DFT results

* PdAgCsCl6 (F-43m, #216): a calculation of effective masses (r²SCAN on HSE06's structure, without spin-orbit coupling) mean hole mass 2.37 mₑ, density-of-states mass of the electrons 0.83 mₑ, electron mass in the lightest direction 0.39 mₑ, electron mass in the heaviest direction 0.39 mₑ, electrons' distance to the next band at their edge 1.94 eV, density-of-states mass of the holes 10.42 mₑ
* GaGe3Te (R-3m, #166): HSE06 calculated band gap 0.74 eV